Computed values

With revTPSS, we obtain for ordered Ta0.5Nb0.5Si (space group No. 166) (remark: doubtful: it includes the strain energy of another functional's geometry) an E_f of -0.2 eV/atom. Calculations on Zn3SSe2 (space group No. 119) with SevenNet-0 (machine-learned potential) yield an E_f of -0.7 eV/atom. Calculations on AlGa2As3 (space group No. 119) with r2SCAN meta-GGA yield an E_f of -0.5 eV/atom. With optB88-vdW, we obtain for TiTaN2O (space group Fmmm) an E_f of -1.7 eV/atom. Calculations on Cd2SiGeAs4 (space group No. 82) with r2SCAN meta-GGA yield an E_f of -0.2 eV/atom. Calculations on Pb3C2Ge (space group P63mc) with DFT-LDA (remark: doubtful: it includes the strain energy of another functional's geometry) yield an E_f of 1.2 eV/atom. With DFT (PBE), we obtain for CuRuPtMo9 (space group No. 99) (remark: doubtful: it includes the strain energy of another functional's geometry) an E_f of 0.1 eV/atom. Calculations on Bi3La2Ba3 (space group No. 115) with PET-OMAD-S (machine-learned potential) yield an E_f of -0.6 eV/atom. Calculations on TaHfGe2 (space group No. 123) with MACE-MPA-0 (machine-learned potential) yield an E_f of -0.3 eV/atom. With DFT (PBE), we obtain for InF3 (space group Pm-3m) an E_f of -2.5 eV/atom. In experiments on InF3 (R-3c), the formation enthalpy is -1189 kJ/mol. With WC, we obtain for Sn2PdLi (space group No. 225) an E_f of -0.4 eV/atom. With AM05, we obtain for sphalerite-type CuF (remark: doubtful: it includes the strain energy of another functional's geometry) an E_f of -0.7 eV/atom. Calculations on Ru2SrBaO6 (space group No. 38) with r2SCAN meta-GGA yield an E_f of -1.9 eV/atom. With optB88-vdW, we obtain for Al2Ta5C3 (space group No. 166) (remark: doubtful: it includes the strain energy of another functional's geometry) an E_f of -0.7 eV/atom. Calculations on PtPdGeSi (space group No. 6) with r2SCAN meta-GGA (remark: doubtful: it includes the strain energy of another functional's geometry) yield an E_f of -0.5 eV/atom. Calculations on Zn3SeTe2 (space group No. 156) with PBE+D3(BJ) yield an E_f of -0.4 eV/atom. With PET-OMat-S (machine-learned potential), we obtain for fluorite-type LaH2 (space group No. 225) (started as fluorite) an E_f of -0.7 eV/atom. Experiment gives it a formation enthalpy of -49.6 kcal/mol, or -0.717 eV/atom (dissociation pressure). Calculations on ordered W0.5Mo0.5Si2 (space group No. 3) with LAK yield an E_f of -0.3 eV/atom. Calculations on ZnSiN2 (space group No. 156) with vdW-DF-cx yield an E_f of -0.8 eV/atom. Calculations on VHf2 (space group No. 187) with SevenNet-0 (machine-learned potential) yield an E_f of 0.2 eV/atom. Calculations on VSe (space group No. 194) with DFT-LDA (remark: not the ground state; doubtful: it includes the strain energy of another functional's geometry) yield an E_f of -0.4 eV/atom. Calculations on NbO2 (space group No. 139) with r2SCAN meta-GGA (remark: doubtful: it includes the strain energy of another functional's geometry) yield an E_f of -2.7 eV/atom. Experimentally, NbO2 (I41/a) has a formation enthalpy of -796.2 kJ/mol (298 K). With PBE+D3(BJ), we obtain for In4Ga4SSe7 (space group P3m1) an E_f of -0.5 eV/atom. With PET-MAD-S 1.6 (machine-learned potential), we obtain for BeLiAs (space group No. 194) an E_f of -0.5 eV/atom. With r2SCAN meta-GGA, we obtain for Mg7HgSe6Te2 (space group Amm2) (remark: doubtful: it includes the strain energy of another functional's geometry) an E_f of -1.2 eV/atom. Calculations on Ta4CN (space group No. 157) with PET-OMat-S (machine-learned potential) yield an E_f of -0.8 eV/atom. Calculations on RbGe2AsBr2 (space group No. 187) with r2SCAN meta-GGA yield an E_f of -0.6 eV/atom. Calculations on Hf4Ta2CN5 (space group P-3m1) with PW91 yield an E_f of -1.5 eV/atom. With MACE-MPA-0 (machine-learned potential), we obtain for Sn2CdSe2Te (space group No. 44) an E_f of -0.4 eV/atom. With DFT-LDA, we obtain for ReMo3S8 (space group No. 25) (remark: doubtful: it includes the strain energy of another functional's geometry) an E_f of -0.9 eV/atom. Calculations on BiCd4YO4 (space group No. 123) with SevenNet-l3i5 (machine-learned potential) yield an E_f of -1.2 eV/atom. Calculations on Zn3CS (space group No. 47) with DFT-LDA yield an E_f of 0.2 eV/atom.